When an Al substitutional on Mo in molybdenite (moly disulfide) in P6₃/mmc is calculated with r²SCAN+rVV10 (remark: this charge state isn't settled), the d_min(Al–S), q = 0 is 2.39 angstrom and the displacement of Al from the lattice site in charge state 0 is 0.02 angstrom.

We ran r²SCAN+rVV10 on an Al substitutional on Ge in triclinic ordered GeSe₀.₇₅S₀.₂₅ in P1̄ (ordered alloy, 2i site coordinated by 1 S and 2 Se, mean distance 2.53 Å) and found that its d_min(Al–S), q = +1 is 2.27 angstrom, its displacement of Al from the lattice site in charge state +1 is 0.71 angstrom, its d_min(Al–S), q = -1 is 2.39 angstrom and its displacement of Al from the lattice site in charge state -1 is 0.16 angstrom.

We ran hybrid DFT (HSE06) on an Al interstitial in 2H-tungsten(IV) sulfide in P6₃/mmc and found that its d_min(Al–S), q = +3 is 2.39 angstrom and its d_min(Al–S), q = +1 is 2.45 angstrom.

When an Al interstitial in zincblende cadmium monosulfide is calculated with DD-RSH-CAM (remark: the guest may have taken a host atom's site; this charge state isn't settled), the d_min(Al–S), q = +1 is 2.29 angstrom.